Computed values

Compound  Symmetry  System  Method  Result
La₄Ac₂O₈IBr  I4/mmm  -  DFT-PBEsol  hole mass (harmonic mean over directions) 1.653 m_e; energy of mixing from AcLa2O4I and AcLa2O4Br in the P4/mmm structure 0.940 meV/atom
Al₂IrZr  Cmcm  -  TASK  density of states within about 0.4 eV of the Fermi level 0.424 states/eV per atom
WHfSi  Pnma  Sb_Si defect, 1 of 8 replaced  DFT-PBEsol  substitution energy 2.21 eV
ScKSe₂  R3m  (112̄0) surface, 13.8 Å thick film  optB88-vdW  electron affinity 3.03 eV